Calculated properties

Formula & Functional & Remark & Ideal work of separation [J m-2] \\
\hline
AlB2-type YSi$_2$ (11$\bar{2}$0)/Cu$_3$AsS$_4$ (010) interface & r²SCAN+rVV10 & this method failed a lab check: work of separation & 1.52 \\
WC (10$\bar{1}$0)/orthorhombic BaTiO$_3$ (100) interface & r²SCAN+rVV10 & this method failed a lab check: work of separation & 1.49 \\